Ir in Fm-3m, (111) cleavage with Pb replacing Ir atoms at the fracture plane, 3.91 Pb per nm² or 1 per 4 primitive cells of the plane, neutral cell, cut between atomic planes 2.22 Å apart by DFT (r2SCAN) -> rigid separation energy (rigidly separated, far apart) 3.989 J/m²
Fe in Im-3m, (100) cleavage with P replacing Fe atoms at the fracture plane, 3.22 P per nm² or 1 per 4 primitive cells of the plane, neutral cell, cut between atomic planes 1.39 Å apart by DFT-PBEsol -> rigid separation energy (at a rigid opening of 0.25 Å) 0.393 J/m², rigid separation energy (at a rigid opening of 0.45 Å) 1.044 J/m², rigid separation energy (at a rigid opening of 0.6 Å) 1.604 J/m², rigid separation energy (at a rigid opening of 0.65 Å) 1.792 J/m², rigid separation energy (at a rigid opening of 0.9 Å) 2.699 J/m², rigid separation energy (at a rigid opening of 1.4 Å) 3.986 J/m²